When a Ga atom (bonded to 5 O; 3.77 Å from the defect) at an O vacancy (charge +2; the missing O was bonded to 1 Ga and 2 Zn; nearest metals Zn at 2.3 Å, Zn at 3.0 Å, Ga at 3.4 Å, Zn at 3.5 Å and Ga at 3.6 Å) in amorphous InGaZnO4 is calculated with r²SCAN (remark: such values missed their lab check; a learned potential made the glass; includes a lasting rearrangement of the glass), the quadrupole interaction constant C_Q of the ⁷¹Ga nucleus is 12.8 MHz and the electric field gradient asymmetry parameter is 0.53. We ran r²SCAN on a Ga atom (bonded to 5 O; to 4 O without the defect; 3.83 Å from the defect) at an O vacancy holding one H (charge -1; as H on metal; the missing O was bonded to 4 Ga; nearest metals Ga at 1.9 Å, Ga at 2.1 Å, Ga at 2.2 Å, Ga at 2.3 Å and Ga at 3.2 Å) in Ga2O3 with an amorphous structure (remark: such values missed their lab check; a learned potential made the glass; metals trap two of the electrons, and in HSE06 such forms are almost never as stable as charge +1) and found that its quadrupole interaction constant C_Q of the ⁷¹Ga nucleus is -10.2 MHz and its electric field gradient asymmetry parameter is 0.32. When a Ga atom (bonded to 4 O; 3.76 Å from the defect) at an O vacancy holding one H (charge -1; as H on metal; the missing O was bonded to 3 Ga; nearest metals In at 1.6 Å, Zn at 1.7 Å, In at 2.6 Å, Ga at 2.7 Å and Zn at 3.9 Å) in amorphous In-Ga-Zn-O (In:Ga:Zn = 1:2:1) is calculated with LAK on r2SCAN geometries (remark: such values missed their lab check; a learned potential made the glass; metals trap two of the electrons, and in HSE06 such forms are almost never as stable as charge +1; the sign means little, as η is near 1), the quadrupole interaction constant C_Q of the ⁷¹Ga nucleus is 17.7 MHz. We ran LAK on r2SCAN geometries on a Ga atom (bonded to 5 O; 3.18 Å from the defect) at an O vacancy holding two H (charge +2; as one H on metal and a hydroxyl; the missing O was bonded to 3 Ga; nearest metals Ga at 1.8 Å, Ga at 2.4 Å, Ga at 2.8 Å, Ga at 2.9 Å and Ga at 3.1 Å) in amorphous In-Ga-Zn-O (In:Ga:Zn = 1:4:1) (remark: such values missed their lab check; a learned potential made the glass; the sign means little, as η is near 1) and found that its quadrupole interaction constant C_Q of the ⁷¹Ga nucleus is -6.0 MHz. When a Ga atom (bonded to 4 O at 1.83 to 1.87 Å) in amorphous In-Ga-Zn-O (In:Ga:Zn = 1:3:2) (quenched sample no. 1, free of defects) is calculated with LAK on r2SCAN geometries (remark: such values missed their lab check; a learned potential made the glass), the quadrupole interaction constant C_Q of the ⁷¹Ga nucleus is 26.3 MHz.